Calculated properties

Y6ScGaN8 (space group P2/m), neutral V_Y center (site 3 of 4), relative to the pure elements, supercell of 32 atoms by hybrid DFT (HSE06) (remark: doubtful: it includes the strain energy of another functional's geometry) → E_f 10.2 eV